Calculated properties

When the double perovskite strontium aluminum tantalate (100) surface (Fm-3m, cubic) is calculated with r²SCAN (remark: from the mean of two faces 2.2 eV apart; about 0.6 eV more on a face of like energy), the semi-local DFT electron affinity (EA) is 1.02 eV and the IE (semilocal DFT) is 5.25 eV.

When V_N⁰ in CaTa2N4 (Cmcm, orthorhombic) (under nitrogen-rich conditions) is calculated with r²SCAN, the defect formation enthalpy ΔHf is 1.4 eV.

We ran r²SCAN on schiavinatoite (NbBO4) and found that its high-frequency dielectric constant ε∞ (r2SCAN) is 5.46.

We ran r2SCAN+D4 on the (102) surface of SbAsSe3 (Pnma) and found that its surface energy per unit area is 0.2 J m⁻².

We ran r2SCANh on SrBi2Te4 (R-3m, rhombohedral) and found that its calculated band gap is 1.5 eV.

We ran r2SCAN+rVV10 on the (11-23) surface of Co2SbSe (P-6m2) and found that its surface energy per unit area is 1.0 J m⁻².

When KNa2FeO3 (Pnma, orthorhombic) is calculated with r2SCAN+U, the density ρ is 3.05 g cm⁻³ and the signed distance to the hull of all other phases (positive above) is -10 meV per atom.

We ran r²SCAN on Ti5Hg2C3 (R-3m) and found that its volume per atom is 14 Å³ per atom.

We ran r²SCAN on CsCuZrSe3 (Cmcm) and found that its density ρ is 5.37 g cm⁻³, its signed distance to the hull of all other phases (positive above) is -76 meV per atom and its cohesive energy per atom is 4.32 eV/atom.

We ran DD-RSH-CAM with spin-orbit coupling on ZnAlSbTe (R3m) and found that its calculated DD-RSH-CAM minimum direct gap minus fundamental gap is 0.03 eV.

We ran r²SCAN on Ca4LuO(BO3)3 (Cm) (remark: without LO-TO splitting) and found that its highest optical phonon frequency at Γ is 1367 1/cm.

When the Y8As4S3 (20-1) surface (C2/m, monoclinic) is calculated with r²SCAN, the surface energy per unit area is 0.8 J m⁻².